Simulation summary

Q: What does DFT (r2SCAN) give for InSnF₆ (space group Fm3̄m, cubic)?
A: The tin 5p occupation number per atom is 0.7, the occupied Sn 5p band center relative to the Fermi level is -7.85 eV, the fluorine 2p occupation number per atom is 5.6 and the occupied F 2p band center relative to the Fermi level is -6.47 eV.

Task: estimate the DFT (r2SCAN) result for magnesium orthogermanate (Mg₂GeO₄) (space group Imma, orthorhombic).
Answer: average Bader volume of Mg 4.8 Å³, average Bader volume of Ge 6.3 Å³ and average Bader volume of O 14.1 Å³

Q: What does DFT (r2SCAN) give for Co₆NiPt₁₂ (space group R3̄, rhombohedral)?
A: The local magnetic moment on Co is 2.20 Bohr magnetons and the local magnetic moment on Ni is 0.92 Bohr magnetons.

Task: estimate the hybrid DFT (HSE06) result for Cs₃Sc₂NpTe₆ (space group C2/m, monoclinic).
Answer: computed E_g^dir 1.57 eV

Q: What does DFT (r2SCAN) give for NbFe₂Pt₉ (space group P4/mmm, tetragonal)?
A: The cell volume per atom is 15.0 Å³ per atom.

Q: What does DFT (r2SCAN) give for Y₃Ni₄Ga₂ (space group C2/m, monoclinic)?
A: The perceptual lightness L* is 79, the a* coordinate in CIELAB color space is -1, the b* coordinate in CIELAB colour space is 3 and the C* (CIELAB color) is 3.

Task: estimate the r²SCAN+U result for BaCu₃Pd₄O₁₂ (space group Im3̄, cubic).
Answer: barium electric field gradient (V_zz) 0.00 ×10²¹ V/m², copper electric field gradient (V_zz) -9.40 ×10²¹ V/m², copper electric field gradient (EFG) asymmetry parameter 0.02, modulus of the copper nuclear quadrupole coupling e²Qq/h 50.0 MHz, highest Cu NQR frequency 25.0 MHz and oxygen electric field gradient (V_zz) -16.7 ×10²¹ V/m²

Task: estimate the DFT (r2SCAN) result for Ba₃Au₂In₄ (space group C2/m, monoclinic).
Answer: Ba 5d projected DOS at the Fermi level (states/eV per Ba atom) 0.55, Au 5d projected DOS at the Fermi level (states/eV per Au atom) 0.075, In 5s projected DOS at the Fermi level (states/eV per In atom) 0.036 and In 5p projected DOS at the Fermi level (states/eV per In atom) 0.83